Computed values

Formula, Case, Method, Work function [eV]
AgPd2Ti2, "slab model of the (100) surface, about 15 Å thick (on the ordered crystal's own axes), with Cu for the outermost Pd", DFT (PBEsol), 3.88